{"formula": "tetragonal VMnCo4Ge2", "sg": "P4/mmm", "xc": "DFT-r2SCAN", "density [g/cm³]": 8.64, "energy above competing phases [meV/atom]": -5, "cohesive energy [eV/atom]": 4.60, "states at Fermi level [per eV per atom]": 0.20}
{"formula": "trigonal Hf3Mo4S14", "sg": "P312", "xc": "r2SCAN+rVV10", "density [g/cm³]": 5.19, "energy above competing phases [meV/atom]": 14, "cohesive energy [eV/atom]": 5.48}
{"formula": "Pb2HfSe4", "sg": "Pbam", "xc": "r2SCAN+rVV10", "density [g/cm³]": 7.75, "energy above competing phases [meV/atom]": 46, "cohesive energy [eV/atom]": 4.38}
{"formula": "tetragonal LiRuP", "sg": "P4/nmm", "xc": "DFT-PBEsol", "density [g/cm³]": 5.13, "states at Fermi level [per eV per atom]": 0.31}
{"formula": "monoclinic Y3O4F", "sg": "C2/c", "xc": "DFT-r2SCAN", "density [g/cm³]": 4.95, "energy above competing phases [meV/atom]": 164, "cohesive energy [eV/atom]": 6.91}
{"formula": "monoclinic K3LiGeO4", "sg": "P21/c", "xc": "DFT-r2SCAN", "density [g/cm³]": 3.02, "energy above competing phases [meV/atom]": -9, "cohesive energy [eV/atom]": 4.07}
{"formula": "tetragonal La3Ag3Sc4Ge6O24", "sg": "I4122", "xc": "DFT-r2SCAN", "density [g/cm³]": 5.55, "energy above competing phases [meV/atom]": 7, "cohesive energy [eV/atom]": 5.76}
{"formula": "monoclinic Ca9Zr5Sn4N18", "sg": "C2/m", "xc": "r2SCAN+rVV10", "density [g/cm³]": 5.42, "energy above competing phases [meV/atom]": 40, "cohesive energy [eV/atom]": 5.46}
{"formula": "rhombohedral MgSiTe3", "sg": "R-3", "xc": "r2SCAN+rVV10", "density [g/cm³]": 4.86, "energy above competing phases [meV/atom]": 103, "cohesive energy [eV/atom]": 3.19, "states at Fermi level [per eV per atom]": 0.80}
{"formula": "orthorhombic BaOsIrB2", "sg": "Fdd2", "xc": "DFT-r2SCAN", "density [g/cm³]": 11.15, "energy above competing phases [meV/atom]": 43, "cohesive energy [eV/atom]": 6.33, "states at Fermi level [per eV per atom]": 0.35}
{"formula": "orthorhombic Mo3RuAl5B3", "sg": "Cmcm", "xc": "DFT-r2SCAN", "density [g/cm³]": 6.36, "energy above competing phases [meV/atom]": 6, "cohesive energy [eV/atom]": 5.52, "states at Fermi level [per eV per atom]": 0.20}
{"formula": "hexagonal LiSm3SnS7", "sg": "P63", "xc": "DFT-HSE06", "density [g/cm³]": 5.06, "energy above competing phases [meV/atom]": -3}
{"formula": "orthorhombic BaPdP2O7", "sg": "Pnma", "xc": "r2SCAN+rVV10", "density [g/cm³]": 4.49, "energy above competing phases [meV/atom]": -15, "cohesive energy [eV/atom]": 5.47}
{"formula": "orthorhombic SiOS", "sg": "C2221", "xc": "vdW-DF-cx", "density [g/cm³]": 2.44, "energy above competing phases [meV/atom]": 124}
{"formula": "hexagonal V5Si2N8", "sg": "P-6m2", "xc": "DFT-r2SCAN", "density [g/cm³]": 4.91, "energy above competing phases [meV/atom]": 77, "cohesive energy [eV/atom]": 5.96, "states at Fermi level [per eV per atom]": 0.32}
{"formula": "triclinic Bi2Hg3TaF12", "sg": "P-1", "xc": "r2SCAN+rVV10", "density [g/cm³]": 7.54, "energy above competing phases [meV/atom]": 88, "cohesive energy [eV/atom]": 3.91, "states at Fermi level [per eV per atom]": 0.03}
{"formula": "orthorhombic PbZn2Pt2O8", "sg": "Pnnm", "xc": "DFT-r2SCAN", "density [g/cm³]": 9.35, "energy above competing phases [meV/atom]": 53, "cohesive energy [eV/atom]": 4.08}
{"formula": "orthorhombic YTc4Si2", "sg": "Cmmm", "xc": "r2SCAN+rVV10", "density [g/cm³]": 7.87, "energy above competing phases [meV/atom]": 42, "cohesive energy [eV/atom]": 6.36, "states at Fermi level [per eV per atom]": 0.80}
{"formula": "Cu2Ta3NbO11", "sg": "P21", "xc": "r2SCAN+U", "density [g/cm³]": 7.44, "energy above competing phases [meV/atom]": 28}
{"formula": "BiScS3", "sg": "P21/m", "xc": "DFT-r2SCAN", "density [g/cm³]": 4.46, "energy above competing phases [meV/atom]": 35, "cohesive energy [eV/atom]": 4.29}
{"formula": "hexagonal CsSnSb", "sg": "P63mc", "xc": "r2SCAN+rVV10", "density [g/cm³]": 5.08, "energy above competing phases [meV/atom]": -10, "cohesive energy [eV/atom]": 2.80}
{"formula": "monoclinic MnFeB6", "sg": "Cm", "xc": "DFT-r2SCAN", "density [g/cm³]": 4.92, "energy above competing phases [meV/atom]": 49, "cohesive energy [eV/atom]": 5.79, "states at Fermi level [per eV per atom]": 0.17}
{"formula": "rhombohedral ScWN3", "sg": "R-3", "xc": "DFT-r2SCAN", "density [g/cm³]": 7.72, "energy above competing phases [meV/atom]": 58, "cohesive energy [eV/atom]": 6.37}
{"formula": "Ca5Zn4V6O24", "sg": "I4122", "xc": "r2SCAN+U", "density [g/cm³]": 4.00, "energy above competing phases [meV/atom]": -8}
{"formula": "Cd3ZnSn4As8", "sg": "P-4", "xc": "rev-vdW-DF2", "density [g/cm³]": 5.47, "energy above competing phases [meV/atom]": 5}
{"formula": "2H-YCuO2", "sg": "P63/mmc", "xc": "r2SCAN+U", "density [g/cm³]": 4.99, "energy above competing phases [meV/atom]": 15}
{"formula": "monoclinic Pd2MoO4", "sg": "C2/c", "xc": "DFT-r2SCAN", "density [g/cm³]": 7.10, "energy above competing phases [meV/atom]": 38, "cohesive energy [eV/atom]": 4.91, "states at Fermi level [per eV per atom]": 0.16}
{"formula": "tetragonal Ni2Cu4Ga6Al3", "sg": "P4/mmm", "xc": "DFT-r2SCAN", "density [g/cm³]": 6.87, "energy above competing phases [meV/atom]": 30, "cohesive energy [eV/atom]": 3.77, "states at Fermi level [per eV per atom]": 0.28}
{"formula": "tetragonal MgHfTeO6", "sg": "P42nm", "xc": "DFT-r2SCAN", "density [g/cm³]": 6.79, "energy above competing phases [meV/atom]": -12, "cohesive energy [eV/atom]": 5.51}
{"formula": "2H-WTe2", "xc": "r2SCAN+D4", "density [g/cm³]": 9.38, "energy above competing phases [meV/atom]": 31, "observed": "WTe2 (orthorhombic, Pmn21): density = 9.44 g/cm³"}
{"formula": "trigonal InAs2O6", "sg": "P-31m", "xc": "r2SCAN+rVV10", "density [g/cm³]": 5.98, "energy above competing phases [meV/atom]": 166, "cohesive energy [eV/atom]": 4.25, "states at Fermi level [per eV per atom]": 0.18}
{"formula": "tetragonal SrCa4Se3", "sg": "I4mm", "xc": "DFT-PBEsol", "density [g/cm³]": 3.24, "energy above competing phases [meV/atom]": 67, "states at Fermi level [per eV per atom]": 0.49}